First-principles data

| Crystal | System | Theory | Remark | Adsorbate Br–H bond length [Å] |
|---|---|---|---|---|
| HBr adsorbed on Si-terminated tetragonal MoSi2(112) precovered with 6.5 Br per nm² | 1.24 nm² cell | rev-vdW-DF2 | the surface itself rearranges; the layer has a lower arrangement that the search missed | 1.45 |